{"formula": "cubic InAg2Mg", "sg": "Fm-3m", "case": "Cd on the Ag site, site fraction 1/16", "xc": "LDA", "remark": "doubtful: it includes the strain energy of another functional's geometry", "ΔE_sub [eV]": 0.61}
{"formula": "L12 SnPd3", "sg": "Pm-3m", "case": "As on the Sn site, site fraction 1/8", "xc": "N12", "remark": "doubtful", "ΔE_sub [eV]": 1.39}